Calculated properties

cubic LiEu₂(CN₂)I₃ (Fd-3m, no. 227), at T = 300 K by r²SCAN -> median MFP of heat-carrying phonons 9.6 nm, thermal-conductivity-weighted median phonon group velocity 1.6 km s⁻¹, median τ_ph (heat carriers) 6.4 ps
tetragonal MnFe₂F₆ (P4₂/mnm, no. 136), at T = 300 K by r²SCAN+U -> median MFP of heat-carrying phonons 16 nm, thermal-conductivity-weighted median phonon group velocity 2.7 km s⁻¹, median τ_ph (heat carriers) 5.1 ps
quartz-type boron phosphate (P3₁21, no. 152), at T = 600 K by r²SCAN -> median MFP of heat-carrying phonons 12 nm, thermal-conductivity-weighted median phonon group velocity 4.5 km s⁻¹, median τ_ph (heat carriers) 2.5 ps
trigonal FeGaTeO₆ (P-31c, no. 163), at T = 600 K by r²SCAN+U -> median MFP of heat-carrying phonons 18 nm, thermal-conductivity-weighted median phonon group velocity 3.6 km s⁻¹, median τ_ph (heat carriers) 4.3 ps
tetragonal CuGaGeS₄ (I-4, no. 82), at T = 600 K by r²SCAN -> median MFP of heat-carrying phonons 64 nm, thermal-conductivity-weighted median phonon group velocity 2.8 km s⁻¹, median τ_ph (heat carriers) 23 ps
orthorhombic Sr₃VN₃ (Cmcm, no. 63), at T = 300 K by r²SCAN -> median MFP of heat-carrying phonons 63 nm, thermal-conductivity-weighted median phonon group velocity 2.8 km s⁻¹, median τ_ph (heat carriers) 14 ps
BaEu2ZnO5 (Pnma), at 300 K by r²SCAN -> median MFP of heat-carrying phonons 24 nm, thermal-conductivity-weighted median phonon group velocity 2.5 km s⁻¹, median τ_ph (heat carriers) 8.8 ps
triclinic Ba(AsF₆)F (P-1, no. 2), at T = 300 K by r²SCAN -> median MFP of heat-carrying phonons 2.7 nm, thermal-conductivity-weighted median phonon group velocity 1.7 km s⁻¹, median τ_ph (heat carriers) 2.4 ps
cubic PbTe₂ (Pa-3, no. 205), at T = 300 K by r²SCAN+rVV10 -> median MFP of heat-carrying phonons 1.7 nm, thermal-conductivity-weighted median phonon group velocity 0.99 km s⁻¹, median τ_ph (heat carriers) 1.6 ps
tetragonal SrPdF₄ (I4/mcm, no. 140), at T = 600 K by r²SCAN -> median MFP of heat-carrying phonons 17 nm, thermal-conductivity-weighted median phonon group velocity 2.3 km s⁻¹, median τ_ph (heat carriers) 6.5 ps
L1₂-ordered Pt₃Ag, at T = 600 K by r²SCAN -> median MFP of heat-carrying phonons 5.5 nm, thermal-conductivity-weighted median phonon group velocity 1.7 km s⁻¹, median τ_ph (heat carriers) 2.9 ps
cubic Cu₁₅Si₄ (I-43d, no. 220), at T = 300 K by r²SCAN -> median MFP of heat-carrying phonons 11 nm, thermal-conductivity-weighted median phonon group velocity 2.2 km s⁻¹, median τ_ph (heat carriers) 4.6 ps